DFT results

Compound	Space group	System	Functional	Volume [Å³ per atom]
monoclinic Ag$_2$AuCa$_3$Pt$_3$Sr$_3$	C2	under biaxial strain of -1.2% in the (100) plane	HSE	26.4